clean silicon (001) surface with a 2×1 reconstruction, reaction Ge (adatom) + Si (top layer) → Ge (top layer) + Si (adatom) (incorporation of an adatom), 2.36 nm² supercell by r2SCAN+rVV10 → d_avg(Ge–host) for the Ge adatom's bonds 2.48 Å, average Ge–substrate bond length for Ge incorporated in the top layer 2.46 Å
clean Si(001)-2×1 terminated by a monolayer of Sb, neutral Ge atom on Si's site, 2.36 nm² supercell by r2SCAN+rVV10 → ⟨d(Ge–host)⟩ for Ge in atomic layer 2 2.50 Å, mean length of the Ge atom's bonds to the host (in the third atomic layer (between the dimer rows)) 2.41 Å, mean length of the Ge atom's bonds to the host (in the fourth atomic layer (between the dimer rows)) 2.41 Å, mean length of the Ge atom's bonds to the host (in the fourth atomic layer (under a dimer row)) 2.37 Å, average bond length between a Ge atom in the sixth atomic layer and its host neighbors 2.39 Å, mean length of the Ge atom's bonds to the host (in the ninth atomic layer) 2.39 Å